At the GGA-PBEsol level, Ca₃KN₁₂ in P6/mmm shows a formation energy per atom of -0.4 eV/atom.
According to r²SCAN, Co4Pt5 in I4/mmm has a magnetic moment per atom of 1.1 μB per atom.